DFT results

| Crystal | Case | Method | TS Ru···N distance (bond cleavage) [Å] | Magnitude of the imaginary frequency at the transition state in the rigid-slab approximation [1/cm] | net QTAIM charge on the adsorbate in the transition state [e] | ZPE correction to Ea,fwd [eV] |
|---|---|---|---|---|---|---|
| surface step [RuO(Me-amd)]_ads → [RuO]_ads + [Me-amd]_ads on the Ru(0001) facet | Me-amd: N,N'-dimethylacetamidinate | rev-vdW-DF2 | 2.39 | 123 | -0.34 | 0.00 |